{"formula": "Y2Co2RhSi", "sg": "C2/m", "xc": "vdW-DF3-opt2", "calculated electronic band gap [eV]": 0.00}
{"formula": "Nb2PtPd3", "sg": "Pmm2", "xc": "DFT-PBEsol", "lattice parameter a [angstrom]": 2.799, "lattice parameter b [angstrom]": 3.925, "cell length c [angstrom]": 8.368, "density [g cm⁻³]": 12.65, "mean nearest-neighbour distance [angstrom]": 2.769}
{"formula": "Mg2Hg2S3Te", "sg": "Cmmm", "xc": "DFT-r2SCAN", "B_0 [GPa]": 69}
{"formula": "AgCu2PSe4", "sg": "I-42m", "xc": "DFT-r2SCAN", "lattice parameter a [angstrom]": 5.788, "cell length c [angstrom]": 10.39, "density [g cm⁻³]": 5.551, "mean nearest-neighbour distance [angstrom]": 2.348}
{"formula": "Hf2ZrPb3", "sg": "Cmmm", "xc": "HISS", "frequency of the lowest Γ-point optical mode (negative values denote imaginary frequencies) [cm⁻¹]": 57.95}
{"formula": "Y3FeNi2", "sg": "P4/mmm", "xc": "optPBE-vdW", "density of electronic states g(E) within roughly 0.2 eV on either side of the Fermi level [states/eV per atom]": 0.671}
{"formula": "LaTiP2", "sg": "R-3m", "xc": "DFT-PBEsol", "V/N [Å3/atom]": 19.9}
{"formula": "InY2Ag", "sg": "P4/mmm", "xc": "PET-MAD-S 1.6 (machine-learned potential)", "V/N [Å3/atom]": 25.3}
{"formula": "CaO (calcium oxide)", "xc": "HSE06+BSE", "refractive index at λ = 589 nm from the Bethe–Salpeter equation": 2.059, "lab value": "refractive index = 1.838 (free lime in clinker)"}
{"formula": "FeNi5", "sg": "P4/mmm", "xc": "DFT-PBEsol", "calculated electronic band gap [eV]": 0.00}
{"formula": "ZrAuCu4", "sg": "F-43m", "case": "under biaxial strain of +1.6% in the (111) plane", "xc": "HISS", "frequency of the lowest Γ-point optical mode (negative values denote imaginary frequencies) [cm⁻¹]": 97.14}
{"formula": "MgZnSe2", "sg": "R3m", "case": "under biaxial strain of -3.6% in the (0001) plane", "xc": "DFT-r2SCAN", "V/N [Å3/atom]": 23.3}
{"formula": "FrCs4HBr4", "sg": "I4/m", "case": "uniaxially strained by +3% along [100]", "xc": "DFT-r2SCAN", "frequency of the lowest Γ-point optical mode (negative values denote imaginary frequencies) [cm⁻¹]": 12.96}
{"formula": "TiZrCGe", "sg": "P-6m2", "xc": "PBEsol+DMFT", "maximum dynamically screened moment of a d shell in the paramagnetic state [μ_B]": 0.055, "maximum short-time (τ = 0) d-shell moment [μ_B]": 1.547, "quasiparticle mass enhancement": 1.049}
{"formula": "SrCa2TeO6", "sg": "R-3", "xc": "DFT-r2SCAN", "conduction-band effective mass [m_0]": 0.50}
{"formula": "GaN (gallium nitride)", "sg": "P63/mmc", "xc": "DFT (LDA)", "formation energy from the elements [eV atom⁻¹]": -0.21, "lab value": "GaN (P63mc): formation enthalpy = -37.7 kcal/mol (N2 equilibrium pressure)"}
{"formula": "PtSeTe", "sg": "C2/m", "xc": "DFT-PBEsol", "frequency of the lowest Γ-point optical mode (negative values denote imaginary frequencies) [cm⁻¹]": 73.60}
{"formula": "Hf3WO8", "sg": "Immm", "xc": "SevenNet-l3i5 (machine-learned potential)", "remark": "without LO-TO splitting", "top zone-centre optical mode [cm⁻¹]": 722}
{"formula": "MgHgSe2", "sg": "P21/m", "xc": "MS2", "remark": "doubtful: it includes the strain energy of another functional's geometry", "formation energy from the elements [eV atom⁻¹]": -0.73}
{"formula": "Cd3Zn2STe4", "sg": "Imm2", "xc": "DFT-HSE06", "calculated electronic band gap [eV]": 1.55}
{"formula": "LaYO2F2", "sg": "P4mm", "xc": "r²SCANh", "calculated electronic band gap [eV]": 5.59}
{"formula": "Ag2RuBr6", "sg": "R-3", "xc": "rVV10", "isotropic shear modulus μ (Hill approximation) [GPa]": 10.07, "isotropic Young's modulus in the Voigt–Reuss–Hill (VRH) scheme [GPa]": 26.78, "single-crystal elastic constant C11 [GPa]": 50.19, "single-crystal elastic constant C12 [GPa]": 28.23, "single-crystal elastic constant C13 [GPa]": 15.32, "single-crystal elastic constant C33 [GPa]": 30.54}
{"formula": "Pt4S3Se5", "sg": "P3m1", "case": "under biaxial strain of +2% in the (0001) plane", "xc": "rMGGAC", "calculated electronic band gap [eV]": 0.00}
{"formula": "Nb2PtAu", "sg": "P4/mmm", "xc": "HSEsol+SOC", "V/N [Å3/atom]": 16.1}